Compound; Space group; Case; Theory; Remark; Result
Mo; Im-3m, cubic; suspended (111)-oriented film, 1.18 nm in thickness,, 13 atomic layers thick, top surface covered by an ordered fluorine overlayer at 5.8 atoms nm⁻², T = 300 K, current ∥ [10-1], from atomic-sphere projections; r2SCAN; -; "fraction of the ballistic conductance carried by layer 6 from the top 6.3 %; fraction of the ballistic conductance carried by layer 7 from the top 6.4 %; fraction of the ballistic conductance carried by layer 8 from the top 7.2 %; fraction of the ballistic conductance carried by layer 9 from the top 5.7 %; fraction of the ballistic conductance carried by layer 10 from the top 7.5 %; fraction of the ballistic conductance carried by layer 11 from the top 10.5 %"
Al3 Ir1; P6_3/mmc, hexagonal; suspended (10-10)-oriented film, 0.83 nm in thickness,, 7 atomic layers, Al-terminated on both sides, T = 300 K, transport along [1-210], projected onto atomic spheres; r2SCAN; -; fraction of the ballistic conductance carried by layer 7 from the top (Al) 8.0 %
Rh; Fm-3m, cubic; suspended (110)-oriented film, 1.21 nm in thickness,, 9 atomic layers thick, top surface covered by an ordered fluorine overlayer at 9.8 atoms nm⁻², T = 300 K, current ∥ [1-10], from atomic-sphere projections; r2SCAN; "magnetic here, unlike the bulk, perhaps spuriously; functionals differ widely on its moments"; "fraction of the ballistic conductance carried by the adsorbed F atoms 1.4 %; fraction of the ballistic conductance carried by layer 1 from the top 11.2 %; fraction of the ballistic conductance carried by layer 2 from the top 12.6 %; fraction of the ballistic conductance carried by layer 3 from the top 11.1 %; fraction of the ballistic conductance carried by layer 4 from the top 9.9 %; fraction of the ballistic conductance carried by layer 5 from the top 10.6 %"
Al3Zr; I4/mmm; free-standing 0.71 nm thick (110) film, D023 structure, 5 atomic layers, both faces Al-terminated, 300 K, current along [1-10], by projection on atomic spheres; r2SCAN; -; "fraction of the ballistic conductance carried by layer 1 from the top (Al) 9.2 %; G_layer/G_total (ballistic, layer 2 from the top, Al/Zr) 37.6 %; fraction of the ballistic conductance carried by layer 3 from the top (Al) 6.4 %"
Mo1 P1; P-6m2, hexagonal; suspended (0001)-oriented film, 3.02 nm in thickness,, conduction along [11-20] at 300 K, decomposed by atomic-sphere projection, ordered array of 5.5 fluorine adatoms per nm² on the upper face of 19 atomic layers ending in molybdenum on both sides; r2SCAN; -; "fraction of the ballistic conductance carried by layer 6 from the top (P) 0.5 %; fraction of the ballistic conductance carried by layer 7 from the top (Mo) 7.6 %; fraction of the ballistic conductance carried by layer 8 from the top (P) 0.4 %; fraction of the ballistic conductance carried by layer 9 from the top (Mo) 7.5 %; fraction of the ballistic conductance carried by layer 10 from the top (P) 0.4 %; fraction of the ballistic conductance carried by layer 11 from the top (Mo) 7.5 %"
Si2 Ti1; Cmcm, orthorhombic; isolated [100] nanowire with a diameter of 1.47 nm, made, periodic Ti14Si28 cell of 42 atoms, current parallel to the wire at 300 K, weighted by atomic-sphere projections; r2SCAN; "magnetic here, unlike the bulk, perhaps spuriously; functionals differ widely on its moments; its moments gain little, and may vanish with more k-points"; fraction of the ballistic conductance carried by undercoordinated atoms 66.0 %
Si2 Ta1; P6_222, hexagonal; isolated [0001] nanowire with a diameter of 0.87 nm, made, periodic Ta9Si18 cell of 27 atoms, current parallel to the wire at 300 K, weighted by atomic-sphere projections; r2SCAN; "partly reconstructed from the ideal cut; magnetic here, unlike the bulk, perhaps spuriously"; fraction of the ballistic conductance carried by undercoordinated atoms 87.0 %